InCu2ScO4(010) surface (#12), 6.5 Å thick film
functional: PBEsol+U
VBM depth below vacuum: 4.81 eV

WSSe (#156), nanosheet, layer count 4
functional: r²SCAN+D3(BJ)
remark: doubtful
VBM depth below vacuum: 3.48 eV

Sn2Si3C4Ge(11-20) surface (#156), 6.9 Å thick film
functional: revPBE
VBM depth below vacuum: 4.19 eV

Ge2SSe, nanosheet
functional: GGA-PBE
VBM depth below vacuum: 4.29 eV